Calculated properties

vdW-DF2 run on Ag3Al2GaO6 (C2/m) finished: ΔE_mix vs. R-3m AgAlO2 and R-3m AgGaO2 = 3.986 meV per atom